Calculated properties

zinc-blende InP in F-43m, C on P's site next to P on In's site, charge 0, spin 1/2, about Cs symmetry, nucleus: P with 4 In at 2.56 to 2.57 Å, 4.33 Å from the atom with the most spin
functional: DD-PBE0 on HSE06 geometries
remark: the isotropic part lacks core polarization
isotropic ³¹P hyperfine coupling a: 87.6 MHz
axial ³¹P hyperfine coupling b (A∥ = a + 2b): 7.73 MHz

β-Si₃N₄(0001) with a mixed termination of 6.0 NH₂ nm⁻² and 6.0 NH nm⁻², etch step (*N)2(*NH)ZrF + HF(g) + H2O(g) → (*N)2ZrF2···*NH2 + H2O(g) (HF adding across the Zr-N back bond (to *NH), with H2O as the proton's relay; Zr in place of the reacting Si atom; the site also has a dative bond to *NH), in-plane cell area of 1.50 nm²
functional: RPBE//r²SCAN+rVV10
remark: not checked against measurements; a proton is already shared or passed in the adsorbed state
co-adsorption energy of both molecules before reaction (negative if bound): -0.72 eV

amorphous indium zinc oxide with an atomic In:Zn ratio of 1:2, In atom (bonded to 6 O at 2.00 to 2.48 Å), quenched, defect-free, sample ID 6
functional: r²SCAN with semicore states
remark: such values missed their lab check, which had only other elements; a learned potential made the glass
quadrupole coupling C_Q of ¹¹⁵In: -360 MHz

GaN:Mg,Zr (16.7 and 16.7 cat%, respectively), layered hexagonal structure with the layers fixed flat, film constrained in plane to the (0001) net of the wurtzite phase, equibiaxial strain +2%, alloy modeled by one Ga₃₂Mg₈Zr₈N₄₈ SQS
functional: r²SCAN+rVV10
mean Bader charge of Ga: 1.68 e
mean Bader charge of Mg: 1.70 e
mean Bader charge of Zr: 2.31 e
mean Bader charge of N: -1.79 e

interstitial O near the interface of amorphous HfO2 on amorphous InGaZn4O7, 1.0 Å into the amorphous InGaZn4O7 from interface 2, bonded to 2 O at charge +2, bonded to 2 Hf + 1 Zn at charge -2
functional: HISS
remark: one site in one model; the defect moves or rebonds away from this site; not converged with the cell's size; its depth differs with its charge; the same calculation in HSE06 missed its lab check
effective correlation energy U (charge 0): 2.25 eV

HfSSe/SnS₂ heterobilayer (HfSSe on top, ordered Se-Hf-S from the bottom) under interlayer sliding from AbC AbC to AbC BcA stacking, stacking written from the bottom layer up, anion sites capitalized, lattice mismatch fully accommodated by strain
functional: rev-vdW-DF2
remark: not checked against measurements; sensitive to the choice of valence shells
interlayer binding energy (in AbC AbC stacking): 18.73 meV/Å²
sliding barrier (out of AbC AbC stacking): 25.95 meV per unit cell
sliding barrier per area (out of AbC AbC stacking): 2.218 meV/Å²
sliding barrier (out of AbC BcA stacking): 8.68 meV per unit cell
peak interlayer shear stress (out of AbC AbC stacking): 461 MPa

Mg-for-Ti substitution in amorphous Ru₅₀Ti₅₀, mean value over the sites sampled
functional: r2SCAN
remark: not checked against measurements; a learned potential made the glass; only 1 site gave a value
substitution energy (against bulk Mg and bulk Ti): 1.22 eV

monoclinic HfO2 in P21/c, Lu on Hf's site next to a vacancy of O, charge 0, spin 1/2, on the O site with 3 Hf at a mean 2.08 Å, about C1 symmetry, nucleus: Hf with 7 O at 2.04 to 2.25 Å, 3.38 Å from the atom with the most spin
functional: PBEsol on HSE06 geometries
net spin on the atom (in its Voronoi cell): 0.006 electrons